crystal & symmetry & system & method & remark & result \\
\hline
CH3OH* → CH3O* + H* on Cp-precovered Ru(0001) (1.3 Cp/nm²) & - & 1.59 nm² cell & harmonic transition-state theory on RPBE//rev-vdW-DF2 & any barrier to entering the layer is left out & base-10 logarithm of the reaction probability per incident gas molecule at 300 °C, if not blocked by the layer -8.2 \\
Li diffusion along the coincidence interface between Rh (111) and the Al-terminated (0001) face of α-Al2O3 & - & matched at 3:1 surface cells, rotated by 30°, Al2O3 strained by -2.2% and -2.2% & PBEsol & the same calculation in r2SCAN missed its lab check; an idealized interface; the cell's two interfaces act on each other across the thin layer & segregation energy referenced to the solute's lowest-energy site in bulk Rh (negative values favor segregation) -0.80 eV \\
F- and NH-terminated amorphous Si3N4 (4.3 and 4.3 per nm², respectively) & - & N atom (bonded to 3 H, and to Si of the surface; donating an H bond to N) of intact adsorbed NH3, coverage 0.86 per nm² & r2SCAN ΔSCF on r2SCAN+rVV10 geometries & not checked against measurements; one small patch, and a learned potential made the glass; the surface is metastable, as it has a lower form & N 1s XPS peak shift in binding energy, referenced to N with 3 bonded H neighbours in NH3 vapour 0.71 eV; initial-state contribution to the N 1s core-level shift relative to N bonded to 3 H in gas-phase NH3 2.68 eV; final-state term of ΔBE(N 1s) vs. gas-phase NH3 (reference N bonded to 3 H) -1.97 eV \\
bare wurtzite ZnO(10-10) & - & ordered monolayer of the carboxylic acid C9H18O2 (R-COOH → RCOO* + H*, R = octyl, H* on a surface anion), 2.98 molecules per nm², 1 per cell & BEEF-vdW on rev-vdW-DF2 geometries & this kind of calculation missed its lab check; such changes were mostly too negative & surface-dipole contribution to the work function change on coating (vacuum-level step, no band bending) -0.69 eV \\
fluorinated β-Ga2O3(010), with 11.6 F per nm² & - & ligand transfer F* + B(NMe2)3 → NMe2* + BF(NMe2)2, which hands NMe2 to a top Ga atom (originally bonded to 3 F and 2 O), 1.37 nm² cell & RPBE//r2SCAN+rVV10 & not checked against measurements; the surface is metastable, as it has a lower form & ΔE_ads before reaction (negative if bound) 0.66 eV; ΔEr from isolated reactants to desorbed products -0.81 eV; ΔE from separated reactants to adsorbed products, prior to desorption -0.10 eV; desorption energy of the volatile product -0.71 eV \\
organosilicate glass (SiCOH) with CH2 as a quarter of its bridges (modelled as Si32C16O48H32) & - & reaction Si-C + CH3OH → Si-OCH3 + H-C of one molecule with one Si-C bond, at one 1.86 Å bond picked for a low transition state, with the attacked Si bonded to 3 O and 1 C, and the leaving C to 2 H and 2 Si at angles of 108°, 111° and 114° to the bond & PBE0-D3(BJ) on r2SCAN+rVV10 geometries & not checked against measurements; the glass is a bond-switching model & energy of the pre-reaction complex relative to the gas-phase molecule and the bare glass -0.43 eV \\
wurtzite GaN & P63mc & Li on Ga's site next to O on N's site, charge 0, spin 1/2, about Cs symmetry, nucleus: Li with 2 N at 1.94 Å and 1 O at 2.01 Å, part of the defect, 2.43 Å from the atom with the most spin & HSE06 & - & p-projected spin magnetization within the atom's PAW sphere 0.002 electrons \\
TiSi2O6 in the amorphous state & - & one CO2 molecule & rev-vdW-DF2 on r2SCAN+rVV10 geometries & not checked against measurements; a learned potential made the glass; for the intact gas, which may also react with the glass; in some cells counted from a lower form of the glass & gas permeation barrier, taken as the maximum insertion energy along the easiest path through the glass with respect to the free gas (median of 5 supercells) 1.10 eV; median percolation barrier for diffusion through 5 glass cells, each measured from its deepest site 1.52 eV \\
ordered Hf0.5Zr0.5O2 & Pc, monoclinic & yttrium replacing hafnium neighboring fluorine replacing oxygen, polar orthorhombic phase, Hf and Zr in alternate (001) planes, charge -1, spin 1/2, on the O site with 1 Hf and 2 Zr at a mean 2.11 Å, about C1 symmetry, nucleus: Zr with 6 O at 2.11 to 2.39 Å and 1 F at 2.18 Å, with the most spin & DD-PBE0 on HSE06 geometries & this charge is never the stable one & local spin population from Voronoi analysis 0.425 electrons \\
amorphous In-Zn oxide (In:Zn = 1:3) & - & O atom (neighbours Zn at 1.92 Å (which has 3 O), Zn at 1.98 Å (4 O), In at 2.15 Å (6 O); 2.23 Å from the defect) at an O vacancy with one H 3.9 Å away (charge -1; as H on metal; the missing O was bonded to 1 In and 3 Zn; the metals nearest to the vacant site are Zn at 1.5 Å, Zn at 1.7 Å, Zn at 1.8 Å, Zn at 2.6 Å and Zn at 2.9 Å) & r2SCAN ΔSCF & not checked against measurements; a learned potential made the glass; metals trap two of the electrons, and in HSE06 such forms are almost never as stable as charge +1; without the cell's charged background, about 0.2 eV higher per unit of positive charge & O 1s core-level shift (CLS) from the mean O binding energy in the pristine film -0.71 eV \\
reaction CoCp(CO)2* → CoCp(CO)* + CO* on Co/Si-terminated CoSi(100) precovered with 5.1 I per nm² & - & 1.56 nm² cell & harmonic transition-state theory on optB88-vdW//rev-vdW-DF2 & the same calculation in rev-vdW-DF2 missed its lab check on clean surfaces' barriers; may be too fast, as any rise to the separated fragments isn't counted & log10 of the forward rate constant in s⁻¹ at 200 °C 6.0; log10 of the forward rate constant in s⁻¹ at 300 °C 7.2; log10 of the forward rate constant in s⁻¹ at 400 °C 8.0; base-10 logarithm of the reaction probability per incident gas molecule at 300 °C, if not blocked by the layer -7.4 \\
Mg3CdTe4 & P-43m & interstitial Ag, an ordered alloy & DD-RSH-CAM & a lower state may be missing; this method missed its lab check & max. stable charge state q 1 e \\